We ran r²SCAN on La2Ni4PdSi3 in No. 115 and found that its Im ε_inter at ħω = 3 eV is 9.8 and its Im ε_inter at ħω = 5 eV is 8.5.
When Al3Nb3Ti2 in No. 47 is calculated with r²SCAN, the Im ε_inter at ħω = 3 eV is 19 and the Im ε_inter at ħω = 5 eV is 8.5.
When Bi3Sb2Sc6Te in No. 12 is calculated with r2SCAN+rVV10, the Im ε_inter at ħω = 3 eV is 14 and the Im ε_inter at ħω = 5 eV is 7.8.
When LaOPPt in No. 129 is calculated with r²SCAN, the Im ε_inter at ħω = 3 eV is 11 and the Im ε_inter at ħω = 5 eV is 4.9.
When GeNi6Si in No. 123 is calculated with r²SCAN, the Im ε_inter at ħω = 3 eV is 9.5 and the Im ε_inter at ħω = 5 eV is 8.0.
We ran r²SCAN on Ag4IrSc5 in No. 123 and found that its Im ε_inter at ħω = 0.5 eV is 46, its Im ε_inter at ħω = 0.75 eV is 17, its Im ε_inter at ħω = 1 eV is 10, its Im ε_inter at ħω = 1.25 eV is 8.1, its Im ε_inter at ħω = 1.5 eV is 7.7 and its Im ε_inter at ħω = 2 eV is 6.5.
When SrAu2In2 in Pnma is calculated with r²SCAN, the Im ε_inter at ħω = 0.5 eV is 100, the Im ε_inter at ħω = 0.75 eV is 58, the Im ε_inter at ħω = 1 eV is 43, the Im ε_inter at ħω = 1.25 eV is 32, the Im ε_inter at ħω = 1.5 eV is 25 and the Im ε_inter at ħω = 2 eV is 12.
When Al8Cu4Th in No. 139 is calculated with r²SCAN, the Im ε_inter at ħω = 0.5 eV is 113, the Im ε_inter at ħω = 0.75 eV is 96, the Im ε_inter at ħω = 1 eV is 66, the Im ε_inter at ħω = 1.25 eV is 49, the Im ε_inter at ħω = 1.5 eV is 42 and the Im ε_inter at ħω = 2 eV is 27.
When SrAu4Al8Si in I4/mmm is calculated with r²SCAN, the Im ε_inter at ħω = 3 eV is 16 and the Im ε_inter at ħω = 5 eV is 6.6.
We ran r²SCAN on NiPtSi2Sr in No. 119 and found that its Im ε_inter at ħω = 0.5 eV is 60, its Im ε_inter at ħω = 0.75 eV is 40, its Im ε_inter at ħω = 1 eV is 21, its Im ε_inter at ħω = 1.25 eV is 11, its Im ε_inter at ħω = 1.5 eV is 9.2 and its Im ε_inter at ħω = 2 eV is 7.8.
When Ag5InMg2 in No. 55 is calculated with r²SCAN, the Im ε_inter at ħω = 3 eV is 5.5 and the Im ε_inter at ħω = 5 eV is 2.7.
We ran r²SCAN on AlCu2Y3 in No. 123 and found that its Im ε_inter at ħω = 0.5 eV is 77, its Im ε_inter at ħω = 0.75 eV is 45, its Im ε_inter at ħω = 1 eV is 22, its Im ε_inter at ħω = 1.25 eV is 19, its Im ε_inter at ħω = 1.5 eV is 17 and its Im ε_inter at ħω = 2 eV is 18.